Simulation summary

Task: estimate the LAK on r2SCAN geometries result for cubic BN (F-43m) with Ge/(Ge+N) = 1.56% (1.3×10²¹ cm⁻³) (without spin-orbit coupling, r2SCAN cell size and shape kept as before doping, periodically spaced neutral dopants, local point group 3m) (remark: not checked against measurements; another form is close in energy, and other methods may prefer it).
Answer: calculated mean energy of the second-lowest minority-spin Ge p level in the gap (above the valence band edge) 3.02 eV, calculated bottom of the second-lowest minority-spin Ge p level in the gap (above the valence band edge) 2.88 eV, calculated top of the second-lowest minority-spin Ge p level in the gap (above the valence band edge) 3.25 eV, filling of the second-lowest minority-spin Ge p level in the gap 0.0 % and share on Ge of the second-lowest minority-spin Ge p level in the gap 36 %